Simulation summary

Within PBE0-D3(BJ), the gas-phase reaction InBr3(NCMe) → InBr3 + MeCN (NCMe: acetonitrile) is found to have an In-N bond length to the leaving ligand in the reactant of 2.304 angstrom, a cumulative Wiberg-Mayer bond order of the leaving ligand to the remaining fragment of 0.35, a k_rel (relaxed force constant) of the bond undergoing dissociation of 70 N/m, a Bader fragment charge of the leaving ligand before dissociation of 0.09 e and an electronic dissociation energy to unrelaxed fragments of 95 kJ mol⁻¹.
Within PBE0-D3(BJ), the gas-phase reaction InMe(NMe2)2 → InMe(NMe2) + NMe2 is found to have an In-N bond length to the leaving ligand in the reactant of 2.025 angstrom, a cumulative Wiberg-Mayer bond order of the leaving ligand to the remaining fragment of 0.89, a k_rel (relaxed force constant) of the bond undergoing dissociation of 278 N/m, a Bader fragment charge of the leaving ligand before dissociation of -0.55 e and an electronic dissociation energy to unrelaxed fragments of 243 kJ mol⁻¹.
Within PBE0-D3(BJ), the gas-phase reaction InH2(NEt2) → InH2 + NEt2 is found to have an In-N bond length to the leaving ligand in the reactant of 2.026 angstrom, a cumulative Wiberg-Mayer bond order of the leaving ligand to the remaining fragment of 1.01, a k_rel (relaxed force constant) of the bond undergoing dissociation of 282 N/m, a Bader fragment charge of the leaving ligand before dissociation of -0.52 e and an electronic dissociation energy to unrelaxed fragments of 274 kJ mol⁻¹.
the gas-phase reaction InF3(NHMe2) → InF3 + HNMe2 was studied in PBE0-D3(BJ), where its In-N bond length to the leaving ligand in the reactant equals 2.251 angstrom, its cumulative Wiberg-Mayer bond order of the leaving ligand to the remaining fragment equals 0.40, its k_rel (relaxed force constant) of the bond undergoing dissociation equals 121 N/m, its Bader fragment charge of the leaving ligand before dissociation equals 0.18 e and its electronic dissociation energy to unrelaxed fragments equals 182 kJ mol⁻¹.
Within PBE0-D3(BJ), the gas-phase reaction InCl3(py) → InCl3 + pyridine (py: pyridine) is found to have an In-N bond length to the leaving ligand in the reactant of 2.254 angstrom, a cumulative Wiberg-Mayer bond order of the leaving ligand to the remaining fragment of 0.40, a k_rel (relaxed force constant) of the bond undergoing dissociation of 112 N/m, a Bader fragment charge of the leaving ligand before dissociation of 0.15 e and an electronic dissociation energy to unrelaxed fragments of 161 kJ mol⁻¹.
Within PBE0-D3(BJ), the gas-phase reaction In(hmds)3 → In(hmds)2 + hmds (hmds: bis(trimethylsilyl)amido) is found to have an In-N bond length to the leaving ligand in the reactant of 2.057 angstrom, a cumulative Wiberg-Mayer bond order of the leaving ligand to the remaining fragment of 0.79, a k_rel (relaxed force constant) of the bond undergoing dissociation of 237 N/m, a Bader fragment charge of the leaving ligand before dissociation of -0.56 e and an electronic dissociation energy to unrelaxed fragments of 366 kJ mol⁻¹.